monoclinic ZrO₂, (N_O + Ga_Zr) complex, charge +1, spin 1/2, on the O site with 3 Zr at a mean 2.09 Å, about C1 symmetry, nucleus: Zr with 7 O at 2.01 to 2.38 Å and 1 N at 2.95 Å, 2.95 Å from the atom with the most spin / HSE06 (remark: this charge is never the stable one; the isotropic part is numerically unsure by about 3 MHz; the isotropic part lacks core polarization) / A(⁹¹Zr) principal value (smallest in magnitude): -2.67 MHz / intermediate-magnitude principal value of the ⁹¹Zr hyperfine tensor: -2.87 MHz / largest-magnitude principal value of the ⁹¹Zr hyperfine tensor: -7.86 MHz
HfZrO₄ (space group Pc), (Hᵢ + Ti_Hf) complex, polar orthorhombic phase, Hf and Zr in alternate (001) planes, charge -2, spin 1/2, about C1 symmetry, nucleus: Zr with 7 O at 2.05 to 2.25 Å, 3.42 Å from the atom with the most spin / HSE06 (remark: hardly checked against measurements for such a metal; the isotropic part is numerically unsure by about 3 MHz; the isotropic part lacks core polarization) / A(⁹¹Zr) principal value (smallest in magnitude): -3.58 MHz / intermediate-magnitude principal value of the ⁹¹Zr hyperfine tensor: -3.99 MHz / largest-magnitude principal value of the ⁹¹Zr hyperfine tensor: -4.33 MHz